crystal; symmetry; case; theory; result
wurtzite GaN; P63mc; B on Ga's site next to O on N's site, charge +1, Cs symmetry; HSE06 at r2SCAN's lattice; "average distance between the defect B atom and 3 neighboring N atoms 1.531 Å; average distance between the defect O atom and 3 neighboring Ga atoms 1.925 Å"
wurtzite AlN; -; B-vacancy pair (B_Al–Vac_N), charge state +1, Cs symmetry; RPBE at r2SCAN's lattice; average distance between the defect B atom and 3 neighboring N atoms 1.532 Å